Calculated properties

compound, symmetry, theory, splitting of the top two valence bands [eV]
cesium silver indium bromide CsAg2InBr6, R3, r2SCAN+rVV10, 0.00
BaHf(BO3)2, R-3, DFT (r2SCAN), 0.01
cesium sodium zinc phosphide CsNaZn2P2, P-3m1, DFT (r2SCAN), 0.00
Cs2SbAs, Imm2, r2SCAN+rVV10, 1.83